First-principles data

formula  space group  theory  electronic heat capacity coefficient γel (r2SCAN functional) [mJ/(mol K²)]
cubic SiB4As3  P-43m  r2SCAN with the coupling to phonons  5.38